DFT results

diamond cubic Si (space group Fd-3m), In on Si's site next to interstitial Fe, charge +1, spin 2, about Cs symmetry, nucleus: Si with 4 Si at 2.34 to 2.40 Å and 1 Fe at 2.84 Å, 2.84 Å from the atom with the most spin, mean of 2 alike by PBEsol on HSE06 geometries (remark: another electronic state than HSE06's; not a gapped ground state in this method) → net spin on the atom (in its Voronoi cell) 0.013 electrons